DFT results

α-cristobalite SiO2(101) with a single-silanol surface concentration of 4.9 × 10¹⁴ cm⁻², reaction Ga-O-H* + ZnEt2 → Ga-O-ZnEt* + C2H6 (next cycle's ligand exchange; following O-H* + GaMe3 → O-GaMe2* + CH4 and then O-GaMe2* + H2O → O-GaMe(OH)* + CH4 and then O-GaMe(OH)* + H2O → O-Ga(OH)2* + CH4; the grafted Ga is bonded to one O and one OH of the surface), simulation box cross-sectional area: 1.63 nm2 | transition-state theory on r²SCAN+rVV10 (remark: this method missed its lab check on barriers; the starting surface has a lower form) | log10 of the rate constant of crossing the barrier in s⁻¹ (from the adsorbed state, 300 °C): 5.6 | log10 of the rate constant of crossing the barrier in s⁻¹ (from the adsorbed state, 400 °C): 6.7